Simulation summary

At the hybrid DFT (HSE06) level, an O vacancy with added N near the interface of amorphous HfO2 on amorphous SiO2 (5.5 Å into the amorphous HfO2 from interface 1) (remark: one site in one model; the defect moves or rebonds away from this site; this method missed its lab check) shows an isotropic hyperfine coupling constant A<sub>iso</sub> of the 14N nucleus with the most spin density, charge state +4 of 37.4 MHz.

At the hybrid DFT (HSE06) level, a V_O + NH complex near the a-HfO<sub>2</sub>/a-In<sub>2</sub>O<sub>3</sub> interface (5.4 Å into the amorphous HfO2 from interface 1) (remark: one site in one model; the passivant doesn't stay bonded at the defect; its depth differs with its charge; this method missed its lab check) shows an isotropic hyperfine coupling constant A<sub>iso</sub> of the 14N nucleus with the most spin density, charge state +5 of 16.9 MHz.